An In atom (bonded to 6 O; 2.96 Å from the defect) at an O vacancy holding two H (charge +2; as one H on metal and a hydroxyl; the missing O was bonded to 1 In and 2 Ga; nearest metals Ga at 1.7 Å, Ga at 2.2 Å, In at 2.4 Å, In at 3.2 Å and Ga at 3.4 Å) in amorphous InGaO_x (In/Ga = 3/1) was studied in r2SCAN meta-GGA (remark: not checked against measurements; a learned potential made the glass; includes a lasting rearrangement of the glass; without the cell's charged background, about 0.2 eV higher per unit of positive charge; with the core hole its sign may differ), where its initial-state contribution to the In 1s binding energy shift from the average over In atoms in the defect-free film equals -0.07 eV and its initial-state indium 1s core-electron binding energy minus that of the same atom without the defect equals -0.06 eV.

HfI4 adsorbed on a full inhibitor layer of bis(dimethylamino)dimethylsilane (bound by SiMe2(NMe2)2 + H* → SiC4H12N* + C2H7N; 1.7 per nm²) on amorphous HfO2 with 6.7 OH/nm² (1.19 nm² cell) was studied in rev-vdW-DF2//r²SCAN+rVV10 (remark: not checked against measurements; one patch of a glass that a learned potential made), where its E_ads of the molecule (negative = bound) equals -0.51 eV.

AlEt3 adsorbed on bare α-Al2O3(0001) (coverage 0.73 per nm², intact) was studied in r²SCAN+rVV10 (remark: at best metastable, as a reacted form is lower in r2SCAN+rVV10), where its net QTAIM charge of the adsorbate equals 0.03 e and its vacuum level shift upon adsorption equals -0.17 eV.

Within PBE0-D3(BJ)//ωB97X-D3(BJ), dissociative electron attachment to gas-phase Ag(C2H4) giving Ag⁻ + C2H4 (remark: not checked against measurements) is found to have a thermochemical threshold Eth(0 K) of -1.02 eV.

Within HSE06+D3(BJ)//r²SCAN+rVV10, a single In adatom on monolayer MoS2 (unreacted with the surface) (remark: the same calculation in r2SCAN+rVV10 missed its lab check; the program warned about an electronic state) is found to have a single-atom adsorption strength relative to the gas-phase atom (higher = more strongly bound) of 1.61 eV.

The band of the umbrella of SiH3 bonded to Ge (one mode per cell) at the reacting site after the step SiH3Cl(g) → SiH3* + Cl* (at neighbouring atoms of two dimers in one row (bare Ge and bare Ge)) on Si(001)-(2×1) surface terminated with hydrogen except at the reaction site (2.4 nm² cell) was studied in DFT (PBEsol) (remark: not checked against measurements; the product may have lower forms; rough, from few k-points), where its absolute IR intensity A per cell (E ∥ surface, both directions summed) equals 130 km/mol.

Within LAK + Landauer transport, the fcc Rh(111) / MnP-type NiSi(010) junction (listed from the bottom up, matched at 23:5 surface cells, strained by up to 0.4%, each crystal's close-packed rows turned from the last one's by 3°) (remark: the same calculation in r2SCAN missed its lab check on sharp joins of pure metals; an idealized interface; a lower structure may exist) is found to have a specific resistance of 1.17 fΩ m², a mean probability of electron backscattering into the lower Rh for incidence from that side of 80.4 %, an averaged electron reflection probability from the overlying NiSi side of 22.2 % and a conductance per area from the Landauer formula of 0.4383 ×10¹⁵ S/m².

CHF3 adsorbate on the clean (110) surface of molybdenum (coverage 0.89 per nm², intact) was studied in vdW-DF2 (remark: the same calculation in r2SCAN+rVV10 missed its lab check), where its adsorption energy, defined as E(adsorbate/surface) − E(surface) − E(free adsorbate) equals -0.17 eV.

Within B2GP-PLYP-D3(BJ)//ωB97X-D3(BJ), the gas-phase dissociative ionization e⁻ + BH2Me → BHMe + H⁺ + 2 e⁻ (remark: not checked against measurements) is found to have a thermochemical threshold Eth(0 K) of 17.94 eV.

gaseous P(tBu)Cl2 was studied in PBE0-D3(BJ), where its magnitude of the dipole moment equals 2.56 D, its orbital energy of the HOMO equals -7.25 eV, its theoretical energy difference between the LUMO and the HOMO equals 6.42 eV, its E_ZPE equals 329.8 kJ mol⁻¹, its standard absolute molar entropy, 298 K equals 398 J/(mol K) and its ω of the strongest IR band (harmonic) equals 516 cm-1.

A C atom (bonded to 3 H and C; 0.5 Å above the adsorbate-free surface's top heavy atom; one of 3 alike) of intact adsorbed Si(OEt)4 on bare a-InGaZnO4 (coverage 0.86 per nm²) was studied in HSE06 ΔSCF on r²SCAN+rVV10 geometries (remark: not checked against measurements; one small patch, and a learned potential made the glass; at best metastable, as a reacted form is lower), where its core-level C 1s binding-energy shift (relative to C bonded to 3 H and C in gaseous Si(OEt)4) equals -0.19 eV.

Within r²SCAN + one-dimensional multiphonon theory with HSE06 coupling, Al-site Y complexed with a vacant Al site in wurtzite aluminium nitride (net spin 2 μB at charge -1 and 1 μB at charge -2, in a metastable form at charge -1) (remark: from an extrapolated curve; other routes probably dominate; such values missed their lab check badly, and real capture can be far faster) is found to have a direct nonradiative multiphonon hole capture cross section at T = 300 K, initial charge state -2 of 9.6e-19 cm².

Within r2SCAN meta-GGA, interstitial H in amorphous In-Ga-Zn oxide (In:Ga:Zn = 3:1:2) (charge +1, as a hydroxyl whose O is bonded to Zn at 1.88 Å, Zn at 1.97 Å, with the next O 2.18 Å from H) (remark: a learned potential made the glass; this method's wavenumbers just missed their lab check) is found to have a harmonic O–H stretch wavenumber of 3628 cm-1, an O-H bond length of 0.972 angstrom and a Bader charge of the hydrogen atom of 0.60 e.

the CH2CCC/Ru(0001) adsorption system was studied in rev-vdW-DF2, where its net atoms-in-molecules (AIM) charge of the adsorbate equals -0.91 e, its change in work function due to adsorption of one adsorbate per 1.02 nm² equals -0.24 eV and its highest harmonic vibrational frequency of the adsorbate equals 3055 cm-1.

Within r²SCAN+rVV10, the reaction Si* + F* + Sn(acac)2(g) → Si(acac)* + SnF(acac)(g) at a top Si atom (originally bonded to 3 N and 1 F) on β-Si3N4(0001) surface terminated with 6.0 F and 6.0 NH per nm² (1.50 nm² cell) (remark: not checked against measurements) is found to have a reaction energy of ligand uptake of 0.38 eV.

O-site F complexed with O-site F in α-quartz silicon(IV) oxide (P3221) (charge +1, spin 1/2, about C1 symmetry, nucleus: O with 2 Si at 1.58 to 1.64 Å, 3.38 Å from the atom with the most spin) was studied in PBEsol on HSE06 geometries (remark: this charge is never the stable one), where its ¹⁷O isotropic hyperfine coupling constant equals -59.3 MHz, its ¹⁷O dipolar hyperfine coupling T (A∥ = a_iso + 2T) equals -5.46 MHz, its CQ(¹⁷O) equals -5.78 MHz and its integrated spin magnetization in the atom's Voronoi volume equals 0.045 electrons.

oxygen vacancy (V_O) in amorphous indium gallium zinc oxide with In:Ga:Zn = 1:3:2 (mean over O sites bonded to 3 Ga) was studied in r2SCAN meta-GGA (remark: a learned potential made the glass; not checked against measurements), where its relative site energy versus the average O site (q = +2) equals 0.23 eV.

Within ωB97M-V//ωB97X-D3(BJ), gaseous ZrCl4 (name: zirconium tetrachloride) is found to have an ionisation energy (vertical) of 11.99 eV.

nickel monosilicide (NiSi) (Pnma) (MnP-type structure, axes b < a < c, in shear on (010) along [100], other stresses relaxed) was studied in DFT (PBEsol) (remark: not checked against measurements; not well converged with the k-mesh, so an early peak may not be real), where its engineering shear strain γ at the ideal shear strength equals 14.9 %.

The reaction Hf(NMe2)4 → Hf(NMe2)3* + NMe2* (dissociative adsorption) on bare bixbyite In2O3(111) (1.78 nm² cell) was studied in r²SCAN+rVV10 (remark: charge probably enters the slab's conduction band, so it's sensitive to the k-mesh and method), where its difference in zero-point energy between the product and the separated reactants (product minus reactants) equals -0.02 eV.

The reaction Si3H8(g) + H* → SiH3* + Si2H6(g) (exchange with a surface group; the two bonds swap partners) at a surface Ge atom on Ge(110):H (1.36 nm² cell) was studied in rev-vdW-DF2//r²SCAN+rVV10 (remark: not checked against measurements; a lower path may exist), where its surface reaction barrier from the adsorbed reactant, E_act equals 1.98 eV, its energy of the transition state above the separated reactants equals 1.64 eV, its energy barrier of the reverse surface reaction, from adsorbed products equals 2.19 eV and its ΔE‡_overall, largest rise from any state to a subsequent one, desorption step included equals 1.98 eV.

The etch reaction LaF3(s) + 2 CH3OH(g) → LaF(OCH3)2(g) + 2 HF(g) of bulk LaF3 (P-3c1) was studied in rev-vdW-DF2//r²SCAN+rVV10 (remark: only r2SCAN+rVV10 has a lab check's verdict), where its overall ΔE per removed atom equals 5.16 eV.

F on O's site in HfZrO4 (P-1) (an ordered alloy, on the 2i site with 1 Hf + 2 Zr + 1 O neighbours at a mean 2.20 Å) was studied in r2SCAN meta-GGA, where its number of unpaired electrons in the +1 charge state equals 0.0 and its number of unpaired electrons in the 0 charge state equals 1.

the gas-phase reaction PMe2Cl → PMe2 + Cl was studied in CCSD(T)//PBE0-D3(BJ), where its DH_298 (bond dissociation enthalpy) equals 347.2 kJ mol⁻¹.

Within r²SCAN + harmonic transition-state theory, Si dangling bond back-bonded to two Si and one O near the HfSiO4/Si(001) interface (0.6 Å into the Si from interface 2, the lower (001) face of Si against HfSiO4, total charge 0, reaction: Si-H → bare Si + H in a nearby bond) (remark: one path at one site in one model; the products have a lower arrangement; only H's modes are counted; no tunnelling; the same calculation in HSE06 missed its lab check) is found to have a reverse H/D kinetic isotope effect at 125 °C of 1.7 and a reverse H/D kinetic isotope effect at 400 °C of 1.5.

RuAl (Pm-3m) (under a constant hydrostatic pressure of 4 GPa, in tension along [111], other stresses relaxed, stress and strain counted from the hydrostatic state) was studied in r2SCAN meta-GGA (remark: run without spin, though a magnetic state lies lower at the highest stress; past the first instability in r2SCAN), where its shortest interatomic distance d(Ru–Al) at the highest stress for pairs that were neighbours before straining equals 2.52 angstrom, its maximum Ru–Al bond length at peak stress (bonds as defined in the unstrained crystal) equals 3.02 angstrom, its min. Ru-Ru distance at max. stress (neighbors defined at zero strain) equals 3.07 angstrom, its longest Ru–Ru bond length at peak stress (bonds as defined in the unstrained crystal) equals 3.07 angstrom, its min. Al-Al distance at max. stress (neighbors defined at zero strain) equals 3.07 angstrom and its longest Al–Al bond length at peak stress (bonds as defined in the unstrained crystal) equals 3.07 angstrom.

Within PBE0-D3(BJ)//ωB97X-D3(BJ), the gas-phase silylation MoO2(acac)2 + SiH4 → MoO2(SiH3)(acac) + Hacac (Hacac: acetylacetone (enol), acac: acetylacetonate) (remark: not checked against measurements; a species has a lower, rearranged form) is found to have an enthalpy of reaction at 298 K of 84.4 kJ mol⁻¹.

Within r²SCAN+rVV10, a single Cl-for-Zr substitution in a free-standing monolayer of beta-ZrNCl (remark: the same atoms are lower as another defect; an unsure charge correction; such values missed their lab check) is found to have an E(+2/+1) - E_VBM of -0.14 eV, an E_CBM - E(+2/+1) of 2.33 eV and a CTL (+2/+1) w.r.t. vacuum of -7.09 eV.

Within DFT (PBEsol), wurtzite GaN with Ca on 4.17% of the cation sites and Ti on 4.17% of the cation sites (stress-free, one quasi-random Ga44Ca2Ti2N48 cell, single domain) (remark: not checked against measurements) is found to have a second-order elastic constant C11 of 315 GPa, a second-order elastic constant C12 of 128 GPa, a second-order elastic constant C13 of 100 GPa, a second-order elastic constant C33 of 335 GPa and a second-order elastic constant C44 of 83 GPa.

Within harmonic transition-state theory on rev-vdW-DF2, the reaction Si2H6* + I* → SiH3SiH2* + HI* on Si-terminated ZrSi2(021) (axes c < a < b) (remark: this method missed its lab check on barriers; the path may rise further; only an estimate, as no saddle converged) is found to have a log10 of the backward rate constant in site⁻¹ s⁻¹ at 300 °C and unit coverages of 8.9.

Within r²SCAN + transition-state theory with r²SCAN vibrations, vanadium disilicide (VSi2) (P6222) (0.2 at.% excess V) (remark: this method missed its lab check on diffusion in compounds; leaves out a mechanism that could be faster; a lower path may exist) is found to have an Ea of Si net-transport diffusivity (not tracer) at 300 °C, ⊥ c of 2.09 eV, a log10 of the mass-transport (not tracer) diffusion coefficient of Si in cm²/s at 100 °C in the basal plane of -30.7, a log10 of the mass-transport (not tracer) diffusion coefficient of Si in cm²/s at 300 °C in the basal plane of -20.9, a log10 of the mass-transport (not tracer) diffusion coefficient of Si in cm²/s at 400 °C in the basal plane of -18.1, an in-plane (basal) D0 for net mass transport of Si, non-tracer of 0.003 cm²/s and an activation volume of the non-tracer, net-transport diffusivity of Si within the ab plane of 0.94 atomic volumes.

monoclinic β-Ga2O3 (C2/m) with 1.11% of the O atoms replaced by F (6.3×10²⁰ cm⁻³) (periodic array of neutral dopants, site beside 3 Ga (1 of them tetrahedral), at the undoped r2SCAN lattice, site symmetry m, no spin-orbit coupling) was studied in r2SCAN meta-GGA (remark: not checked against measurements; another form is close in energy, and other methods may prefer it), where its VBM shift upon doping, with host-core alignment equals -0.019 eV, its spectral weight retained by the valence band edge equals 97 %, its F contribution to the valence band maximum equals 0.0 %, its CBM shift upon doping, with host-core alignment equals -0.059 eV, its retained spectral weight at the conduction band minimum (CBM) equals 99 % and its percentage contribution of fluorine to the conduction band minimum (CBM) equals 0.3 %.